Computed values

| Compound | Symmetry | Method | Result |
|---|---|---|---|
| SrRuOsP2 | I-4m2 | r²SCAN | nearest neighbours (Os–P) 2.32 Å; nearest neighbours (Ru–P) 2.32 Å; nearest neighbours (Sr–P) 3.33 Å |
| TiMn6Ge6 | P6/mmm | r²SCAN | magnetisation 0.84 T; spin polarisation at Fermi level 14 % |
| Mg2Rh5B3 | P4/mbm | r²SCAN | colour CIELAB (L*) 74; colour CIELAB (a*) -2; colour CIELAB (b*) 3; colour CIELAB (C*) 4 |
| Y4MgS7 | Cm | r2SCAN shifted to the HSE06 gap | refractive index at 589 nm (at 28° from c) 2.57; refractive index at 589 nm (at 13° from a) 2.62; refractive index at 589 nm (along b) 2.67 |
| VRu2Rh8 | C2/m | r²SCAN | absorption of a small sphere in water (400 to 700 nm) 5.7 μm²/μm³; absorption of a small sphere in water (700 to 1350 nm) 1.6 μm²/μm³ |
| Pd4Se | P-421c | r²SCAN | field gradient Vzz (Se) 2.36 ×10²¹ V/m²; field gradient's asymmetry (Se) 0.00 |
| NbMnRhGa | F-43m | r²SCAN | magnetic moment 0.00 μB per atom |
| NbNiSi2 | P4/nmm | r²SCAN | theoretical band gap 0.00 eV |